We ran r2SCAN on Cr2 Te3 (No. 163) and found that its reflectance at 450 nm is 36 %, its reflectance at 550 nm is 37 %, its reflectance at 633 nm is 37 % and its reflectance at 650 nm is 36 %.
We ran r2SCAN on Al3 Co1 Ge2 Mg3 (No. 189) and found that its reflectance at 450 nm is 64 %, its reflectance at 550 nm is 63 %, its reflectance at 633 nm is 58 % and its reflectance at 650 nm is 58 %.
When Ag2 Ir1 Sc3 (No. 65) is calculated with r2SCAN, the reflectance at 450 nm is 31 %, the reflectance at 550 nm is 41 %, the reflectance at 633 nm is 51 % and the reflectance at 650 nm is 52 %.
When Nb1 Pd15 Sn4 (No. 123) is calculated with r2SCAN, the reflectance at 450 nm is 60 %, the reflectance at 550 nm is 66 %, the reflectance at 633 nm is 66 % and the reflectance at 650 nm is 66 %.
When Ag2 Mg3 Rh1 (No. 123) is calculated with r2SCAN, the reflectance at 450 nm is 59 %, the reflectance at 550 nm is 71 %, the reflectance at 633 nm is 76 % and the reflectance at 650 nm is 77 %.
When Nb1 Ni6 V1 (No. 25) is calculated with r2SCAN, the reflectance at 450 nm is 66 %, the reflectance at 550 nm is 62 %, the reflectance at 633 nm is 62 % and the reflectance at 650 nm is 61 %.
We ran r2SCAN on Pt1 Ru4 Y5 (No. 123) and found that its reflectance at 450 nm is 37 %, its reflectance at 550 nm is 46 %, its reflectance at 633 nm is 54 % and its reflectance at 650 nm is 55 %.
When Ca2Pt3CuSi4 (P-4m2) is calculated with r2SCAN, the reflectance at 450 nm is 47 %, the reflectance at 550 nm is 60 %, the reflectance at 633 nm is 67 % and the reflectance at 650 nm is 68 %.
We ran r2SCAN on In1 Pd5 Zn4 (No. 123) and found that its reflectance at 450 nm is 41 %, its reflectance at 550 nm is 54 %, its reflectance at 633 nm is 67 % and its reflectance at 650 nm is 70 %.
We ran r2SCAN on Al6 Hf1 Ta1 (No. 123) and found that its reflectance at 450 nm is 57 %, its reflectance at 550 nm is 52 %, its reflectance at 633 nm is 51 % and its reflectance at 650 nm is 51 %.
We ran r2SCAN on BaPtCuAl5 (Imm2) and found that its reflectance at 450 nm is 59 %, its reflectance at 550 nm is 57 %, its reflectance at 633 nm is 53 % and its reflectance at 650 nm is 53 %.
We ran r2SCAN on Ag2 Mg8 Sn1 (No. 12) and found that its reflectance at 450 nm is 80 %, its reflectance at 550 nm is 78 %, its reflectance at 633 nm is 80 % and its reflectance at 650 nm is 80 %.